DFT results

We ran r2SCAN on Cl1 La1 S1 (P21/c) and found that its formation enthalpy is -2.65 eV per atom.